| Formula | Symmetry | Case | Method | N(E) within ~0.4 eV of EF [states/eV per atom] |
|---|---|---|---|---|
| Mg3Hf3Zr | P63/m | neutral Zr-on-Mg antisite, 28-atom cell | r2SCAN | 0.806 |
| orthorhombic TiCoPtCu | #47 | - | r2SCAN | 0.391 |
| monoclinic Zr5TaAsN5 | #8 | close pair | r²SCAN-L | 0.347 |
| tetragonal WRu5Al4 | #123 | Va_Ru^{×} (site 2 of 3), 40-atom cell | r2SCAN | 0.655 |
| Zr5Ti3N8 | P4/mmm | - | LDA | 0.387 |
| hexagonal Hf6RuIn2 | #189 | Ga_In, 1 in 6 | PBEsol | 1.009 |
| trigonal Hf3Pt2S3Se7 | #156 | Va_Hf^{×} (site 1 of 3), 45-atom cell | rev-vdW-DF2 | 0.283 |
| FeSi | Pm-3m | - | optB88-vdW | 0.503 |